First-principles data

When the Cd$_{Bi}$ defect in Pt$_5$InBi in P4/mmm, no. 123 (1 of 4 replaced) is calculated with MS-B86bl, the mean density of states in a window of roughly ±0.4 eV centred on E$_F$ is 0.489 states/eV per atom.
We ran HSE03 on a sheet of GeSb2Se4 in R3m (1 layer) and found that its calculated direct band gap is 0.575 eV.